Calculated properties

formula	symmetry	case	functional	remark	isotropic ¹⁷⁷Hf hyperfine coupling a [MHz]	axial ¹⁷⁷Hf hyperfine coupling b (A∥ = a + 2b) [MHz]
monoclinic HfO₂	P2₁/c	(Liᵢ–Sn_Hf) defect complex, charge 0, spin 1/2, about C1 symmetry, nucleus: Hf with 7 O at 2.03 to 2.27 Å, 3.94 Å from the atom with the most spin	r²SCAN on HSE06 geometries	this charge is never the stable one; the isotropic part lacks core polarization	8.85	0.70